DFT results

Compound; System; Method; Remark; Result
Ge–Ge bond scission by HF2⁻ in water for the germanium model cluster GeH2(GeH3)–GeH3; 1 M etchant, +4 explicit H2O, direct reaction, no adduct formed; ωB97M-V/SMD//B3LYP-D4; "this method missed its lab check; no saddle was found, so a constrained structure stands in for it"; electronic energy of the first transition state relative to the separated reactants (Ge-F forms and Ge-Ge breaks) 102.6 kJ/mol
the aqueous cleavage of the Ge-Si bond of GeH2F-SiH3 (a cluster model of SiGe) by OH⁻; 3 further explicit waters, etchant at 1 mol/L, associative path; ωB97M-V/SMD//B3LYP-D4; "this method missed its lab check; no saddle was found, so a constrained structure stands in for it"; "electronic energy of the first transition state relative to the separated reactants (Ge-O forms) -20.0 kJ/mol; electronic energy of the second transition state relative to the separated reactants (Ge-Si breaks) 24.1 kJ/mol; electronic energy of the third transition state relative to the separated reactants (Ge-O forms) 22.4 kJ/mol"
the aqueous cleavage of the Si-C bond of SiF3-CH2Cl (a cluster model of a low-k film, as made or after a plasma) by F⁻; 3 further explicit waters, etchant at 1 mol/L, associative path; ωB97M-V/SMD//B3LYP-D4; "this method missed its lab check; no saddle was found, so a constrained structure stands in for it"; electronic energy of the first transition state relative to the separated reactants (Si-F forms) -27.0 kJ/mol
aq. Br2 oxidation of GeH2(OH)-SeGeH3 (Ge-Se bond, GeSe cluster model); reactants plus 3 explicit H2O, etchant conc. 1 M, multistep oxidative route; ωB97M-V/SMD//B3LYP-D4; "this method missed its lab check; no saddle was found, so a constrained structure stands in for it"; "electronic energy of the first transition state relative to the separated reactants (Se-Br forms) -37.1 kJ/mol; electronic energy of the second transition state relative to the separated reactants (Ge-O forms, Ge-Se breaks and Br-Br breaks) -57.8 kJ/mol"